Crystal  Space group  System  Functional  Remark  Result  experiment
Cu2PbNP  P4/mmm  at 6 GPa  WC  -  volume 14.9 Å³ per atom  -
Ni2GeSi  Pmc21  -  SevenNet-0 (machine-learned potential)  without LO-TO splitting  highest zone-center phonon frequency 336 cm⁻¹  -
ScTaB2  Pmn21  -  AM05  -  density of states within about 0.2 eV of the Fermi level 0.508 states/eV per atom  -
GdLaPd4  F-43m  +2% biaxial strain in the (001) plane  DFT (PBEsol)  -  density 10.47 g/cm³; mean distance to the nearest neighbour 2.839 Å; shortest distance from La to its first shell of neighbours 3.129 Å; longest distance from La to its first shell of neighbours 3.339 Å; strain normal to the (001) plane -2.607 %  -
delafossite YCuO2  R-3m  +0.5% uniaxial strain along [0001]  DFT (PBEsol)  -  static dielectric constant 10.9  -
rutile TiO2  -  -  GFN1-xTB (tight binding)  -  computed smallest direct gap 1.492 eV  smallest direct gap 3.2 eV (rutile)
GaAl5P3As3  Cm  on the lattice of InAl5P3As3  DFT (PBE)  -  hole mass (harmonic mean over directions) 0.235 m_e  -
Hf2Ti3O10  C2/m  -  LAK  -  hole mass (harmonic mean over directions) 0.756 m_e  -
Li2Co3B2  Pbam  -  DFT (PBE)  -  lattice constant a 5.503 Å; lattice constant b 8.779 Å; lattice constant c 2.637 Å  -
LiCoO2  P4/mmm  -  DFT (PBE)  -  net magnetic moment 0.61 μB per atom  -
LiHNb2O6  R3  at 6 GPa  WC  -  hole mass (harmonic mean over directions) 1.601 m_e  -
Na3PS2Se2  Fmm2  -  DFT (PBE)  -  hole mass (harmonic mean over directions) 0.818 m_e; shear modulus (Hill average) 10.65 GPa; Young's modulus (Hill average) 27.30 GPa  -
GeSi2  Imm2  +0.8% biaxial strain in the (001) plane  HSE06@PBE  -  computed band gap 0.93 eV  -
Ca3Ni4Bi8  Pbam  -  DFT (PBE)  -  net magnetic moment 0.00 μB per atom  -
WN  P63mc  -  DFT (r2SCAN)  -  formation energy -0.13 eV per atom  WN (phase not stated): formation enthalpy -24 kJ/mol
PdNi3GeSi  Pmma  at 6 GPa  revPBE  -  density of states within about 0.4 eV of the Fermi level 0.565 states/eV per atom  -